Computed values

With SG4, we obtain for substitutional B on the C site (BC) in Si5C in P-3m1 (sublattice concentration 1/6) a density of states within about 0.4 eV of the Fermi energy of 0.129 states/eV per atom. With optB86b-vdW, we obtain for NbMo3S7Se in Pm (remark: doubtful) a density of states within about 0.4 eV of the Fermi energy of 0.280 states/eV per atom. With HSE, we obtain for Cs2AgPbBr3Cl3 in Fmm2 a density of states within about 0.4 eV of the Fermi energy of 0.131 states/eV per atom. Calculations on Mn6BGe2 in P-62m with LDA yield a density of states within about 0.4 eV of the Fermi energy of 1.152 states/eV per atom, a spin polarization near E_F of 4.13 % and a largest local spin magnetic moment μ_spin of 2.602 μB. Calculations on Sb substituting for Sn (site 3 of 6) in Sn6GeSi5 in Pm (1 in 12) with HSE yield a density of states within about 0.4 eV of the Fermi energy of 0.196 states/eV per atom. With GGA-PBEsol, we obtain for neutral antisite Ni on the Pd sublattice (NiPd) in PdNi2S4 in I4_1/amd (28-atom simulation cell) a density of states within about 0.4 eV of the Fermi energy of 0.573 states/eV per atom. With HSE, we obtain for a neutral Ga vacancy defect (VGa) (site 5 of 5) in Ga5N4As in R3m (30-atom simulation cell) a density of states within about 0.4 eV of the Fermi energy of 0.145 states/eV per atom. Calculations on Bi substituting for Se (next to 1 Sn and 2 Ta) in a sheet of TaSnSSe3 (8.33% Bi) with AM05 yield a density of states within about 0.4 eV of the Fermi energy of 0.224 states/eV per atom. With HSE, we obtain for neutral antisite Sc on the Pt sublattice (ScPt) (site 3 of 3) in Sc2Pt4AlSi3 in P-4m2 (40-atom simulation cell) a density of states within about 0.4 eV of the Fermi energy of 0.366 states/eV per atom. With GGA-PBEsol, we obtain for substitutional Sb on the Se site (SbSe) (6-fold site) in Ge2Se3 in R-3m (sublattice concentration 1/21) a density of states within about 0.4 eV of the Fermi energy of 0.421 states/eV per atom. With r2SCAN+SOC, we obtain for Ca substituting for Sr in SrMgPdZn in R3m (1 in 13) a density of states within about 0.4 eV of the Fermi energy of 0.472 states/eV per atom. Calculations on a neutral Sb vacancy defect (VSb) in Zr4AlC2Sb in P-6m2 (32-atom simulation cell) with LDA yield a density of states within about 0.4 eV of the Fermi energy of 0.474 states/eV per atom. With r²SCAN, we obtain for NbAg3 in Fm-3m a density of states within about 0.4 eV of the Fermi energy of 0.516 states/eV per atom, a polycrystalline shear modulus in the Voigt-Reuss-Hill approximation of 34.83 GPa, an isotropic Young's modulus in the Voigt–Reuss–Hill (VRH) scheme of 96.48 GPa, a mixing energy relative to Nb and Ag in the Im-3m structure of 369.3 meV per atom and a ν_H of 0.385. With r²SCAN, we obtain for Ti3Zn2Ga in C2/m a density of states within about 0.4 eV of the Fermi energy of 0.836 states/eV per atom. Calculations on a neutral C vacancy defect (VC) (site 3 of 4) in ZrTa5C6 in P2/m (24-atom simulation cell) with GGA-PBEsol yield a density of states within about 0.4 eV of the Fermi energy of 0.328 states/eV per atom. Calculations on RuPt2 in I4/mmm with r²SCAN yield a density of states within about 0.4 eV of the Fermi energy of 1.293 states/eV per atom. Calculations on N substituting for C (next to 3 V and 3 Zr) in Zr3V2C5 in C2/m (1 in 15) with r²SCAN yield a density of states within about 0.4 eV of the Fermi energy of 0.357 states/eV per atom. Calculations on substitutional S on the Se site (SSe) (5-fold site) in CaY6Se8 in Fm-3m (S doping level: 6.25%) with TASK (remark: doubtful) yield a density of states within about 0.4 eV of the Fermi energy of 0.287 states/eV per atom. Calculations on a neutral Se vacancy defect (VSe) (site 1 of 5) in TaW3S3Se5 in Cm (24-atom simulation cell) with r2SCAN+rVV10 yield a density of states within about 0.4 eV of the Fermi energy of 0.323 states/eV per atom. Calculations on Pt5Cu2Ga in Pbam with SOGGA yield a density of states within about 0.4 eV of the Fermi energy of 0.657 states/eV per atom. With GGA-PBEsol, we obtain for substitutional In on the Al site (InAl) in Sc2Al in P6_3/mmc (In doping level: 8.33%) a density of states within about 0.4 eV of the Fermi energy of 1.119 states/eV per atom. With r2SCAN+D3(BJ), we obtain for a neutral Se vacancy defect (VSe) (site 4 of 7) in Pt4SSe7 in P3m1 (36-atom simulation cell) a density of states within about 0.4 eV of the Fermi energy of 0.217 states/eV per atom. Calculations on a neutral Zr vacancy (site 3 of 3) in Zr3MoSi2 in Pmc21 (24-atom cell) with LDA yield a density of states within about 0.4 eV of the Fermi energy of 0.825 states/eV per atom. With rev-vdW-DF2, we obtain for Sc3In in Pm-3m a density of states within about 0.4 eV of the Fermi energy of 1.420 states/eV per atom.